- ordered Cd0.8Hg0.2Se (space group I-4, #82): LDA (remark: doubtful: it includes the strain energy of another functional's geometry) formation enthalpy -0.46 eV/atom
- TaMnIrAl (space group F-43m, #216): r2SCAN formation enthalpy -0.62 eV/atom
- Ti2MoRu (space group Fm-3m, #225): rSCAN formation enthalpy -0.42 eV/atom
- ZnInAsSe (space group R3m, #160): r2SCAN formation enthalpy -0.57 eV/atom
- ZrTa2Ru (space group P4mm, #99): HSE06 formation enthalpy -0.35 eV/atom
- HfPdCu4 (space group F-43m, #216): r2SCAN+SOC formation enthalpy -0.33 eV/atom
- NaLiPdF6 (space group P312, #149): RPA@r2SCAN formation enthalpy -2.15 eV/atom
- Cu2ZnPbSe4 (space group I-4): PBEsol formation enthalpy -0.29 eV/atom
- Sr2GaTaO6 (space group I4/m, #87): r2SCAN+rVV10 (remark: doubtful: it includes the strain energy of another functional's geometry) formation enthalpy -3.15 eV/atom
- NbWCN (space group Pm, #6): HSE06 (remark: doubtful: it includes the strain energy of another functional's geometry) formation enthalpy -0.64 eV/atom
- TiAuAl (space group I4mm, #107): HSE06 (remark: doubtful: it includes the strain energy of another functional's geometry) formation enthalpy -0.45 eV/atom
- AgYAl (space group P63/mmc, #194): HSE06 formation enthalpy -0.44 eV/atom
- Sn2MoS3Te3 (space group P3m1, #156): optB88-vdW formation enthalpy -0.21 eV/atom
- ScNaSe2 (space group R3m): r2SCAN formation enthalpy -1.75 eV/atom
- LiIrSe2 (space group P-3m1): r2SCAN formation enthalpy -0.77 eV/atom
- ordered Cs1.5Li1.5As (space group R-3m, #166): r2SCAN formation enthalpy -0.63 eV/atom
- ordered CdTe0.75Se0.25 (space group Amm2, #38): r2SCAN formation enthalpy -0.56 eV/atom
- LaAu5Zn (space group I-4m2, #119): LDA formation enthalpy -0.52 eV/atom
- Zr5TiSn2 (space group I4/mmm): r2SCAN formation enthalpy -0.37 eV/atom
- LuOs2Al2B (space group P4/mmm, #123): PBEsol (remark: doubtful) formation enthalpy -0.42 eV/atom
- CuAg4Sn (space group C2/m, #12): BEEF-vdW formation enthalpy 0.05 eV/atom
- ordered In0.5Ga0.5Sb (space group Pmm2, #25): PBEsol+SOC (remark: doubtful: it includes the strain energy of another functional's geometry) formation enthalpy 0.03 eV/atom
- MgY2S3 (space group P-3m1, #164): LDA formation enthalpy -2.04 eV/atom
- AgCoS2 (space group C2/m, #12): PET-OMat-S+D3(BJ) (machine-learned potential) formation enthalpy -0.42 eV/atom
- Ba2LuAsO6 (space group Fm-3m, #225): PBEsol formation enthalpy -2.69 eV/atom
- Ba2P (space group I4/mmm, #139): PET-MAD-S 1.6 (machine-learned potential) formation enthalpy -1.00 eV/atom
- HfAuZn2 (space group Fm-3m): SCAN+rVV10 formation enthalpy -0.27 eV/atom
- Tl3OI (space group Pm-3m, #221): revTPSS formation enthalpy -0.40 eV/atom
- HgSnZn2Te4 (space group I-4, #82): PBEsol formation enthalpy -0.18 eV/atom
- ordered Cd0.8Hg0.2S (space group I-4m2, #119): PBEsol formation enthalpy -0.55 eV/atom
- YTa2Ga4 (space group I4/mmm, #139): PBEsol formation enthalpy -0.46 eV/atom
- Mg4P6As12S (space group I-43m, #217): PBEsol formation enthalpy 0.06 eV/atom